crystal, symmetry, system, theory, cleavage energy [J m⁻²]
SnGeBi4Se8, Cm, "sheet, 1 layer", vdW-DF2, 0.30